Calculated properties

MoTiS4 (space group Cmmm), on the lattice of MoZrS4 / DFT (r2SCAN) / mean distance to the nearest neighbour: 2.413 Å / mean distance from the Ti site to its 6 nearest neighbours: 2.482 Å
In2Al2N3P (space group Pmm2), +3% uniaxial strain along [100], other dimensions held / DFT (LDA) / mean distance to the nearest neighbour: 2.058 Å / shortest distance from N to its first shell of neighbours: 1.955 Å / longest distance from N to its first shell of neighbours: 2.183 Å
InAuS3 (space group C2/c), +2.4% biaxial strain in the (100) plane, other dimensions held / DFT (PBE) / mean distance to the nearest neighbour: 2.427 Å / shortest distance from In to its first shell of neighbours: 2.585 Å / longest distance from In to its first shell of neighbours: 2.998 Å
VW3CN3 (space group P3m1), +2.25% shear strain between [11-20] and [1-100] / DFT (PBEsol) / mean distance to the nearest neighbour: 2.137 Å / shortest distance from W to its first shell of neighbours: 2.137 Å / longest distance from W to its first shell of neighbours: 2.197 Å
Co3RhAl4 (space group Im-3m), on the lattice of Ru3RhAl4 / DFT (PBE) / mean distance to the nearest neighbour: 2.599 Å / mean distance from the Co site to its 8 nearest neighbours: 2.599 Å
MoVS2Se2 (space group P3m1), +2.4% biaxial strain in the (0001) plane, other dimensions held / PBE+D3(BJ) / mean distance to the nearest neighbour: 2.434 Å / shortest distance from Mo to its first shell of neighbours: 2.420 Å / longest distance from Mo to its first shell of neighbours: 2.541 Å
HfCrN (space group Cmmm), +1.12% shear strain between [100] and [001] / DFT (PBE) / mean distance to the nearest neighbour: 2.045 Å / shortest distance from Hf to its first shell of neighbours: 2.220 Å / longest distance from Hf to its first shell of neighbours: 2.224 Å
bcc elemental potassium / DFT (PBEsol) (remark: doubtful) / mean distance to the nearest neighbour: 4.512 Å / lattice constant a: 5.209 Å / mean distance from the K site to its 8 nearest neighbours: 4.512 Å; vs experiment: a = 5.334 Å (bcc, 293 K)
TiNb2TaSi4 (space group Pmm2), +2% uniaxial strain along [100], other dimensions held / DFT (PBEsol) / mean distance to the nearest neighbour: 2.616 Å / shortest distance from Si to its first shell of neighbours: 2.591 Å / longest distance from Si to its first shell of neighbours: 2.973 Å
NaGaSeTe (space group P4/mmm), on the lattice of CuGaSeTe / DFT (PBE) / mean distance to the nearest neighbour: 2.739 Å / mean distance from the Na site to its 6 nearest neighbours: 2.757 Å
Sn2WMoS8 (space group Pmm2), -4.5% biaxial strain in the (100) plane, other dimensions held / rVV10 / mean distance to the nearest neighbour: 2.459 Å / shortest distance from Sn to its first shell of neighbours: 2.646 Å / longest distance from Sn to its first shell of neighbours: 2.712 Å
KNa2AsO4 (space group I-42m), on the lattice of KAg2AsO4 / DFT (PBEsol) / mean distance to the nearest neighbour: 2.009 Å / mean distance from the Na site to its 4 nearest neighbours: 2.318 Å